First-principles data

formula, space group, system, method, remark, "orbital contribution to the transverse MR ratio (3-axis avg., B·λ = 100 T·nm) [%]", "orbital contribution to the transverse MR ratio (3-axis avg., B·λ = 1000 T·nm) [%]", "longitudinal orbital MR ratio [ρ(B) − ρ(0)]/ρ(0) at Bℓ = 100 T nm, three-axis mean [%]", "longitudinal orbital MR ratio [ρ(B) − ρ(0)]/ρ(0) at Bℓ = 1000 T nm, three-axis mean [%]"
Ni2Ta9S6, P-62m, r2SCAN-relaxed structure, LAK + Boltzmann transport with a constant mean free path, not checked against measurements, 3.2, 69, 1.3, 16
SrCo2Al9, P6/mmm, r2SCAN-relaxed structure, r2SCAN with spin–orbit coupling + Boltzmann transport with a constant mean free path, not checked against measurements, 0.78, 23, 0.26, 7.6